DFT results

the reaction CHCHCHC* → CCHCHC* + H* on C54-TiSi2(131) was studied in non-spin-polarized r²SCAN+rVV10//rev-vdW-DF2 in VASP (remark: the same calculation in rev-vdW-DF2 missed its lab check; these minima needn't be the lowest), where its forward barrier from the local minimum just before the transition state equals 0.545 eV and its reverse barrier from the local minimum just after the transition state equals 0.485 eV.